DFT results

- PdPtF8 in Imm2: HSEsol (remark: doubtful: the cell and its end members may not have kept one structure) formation energy referenced to the I41md phases of PdF4 and PtF4 -3.143 meV/atom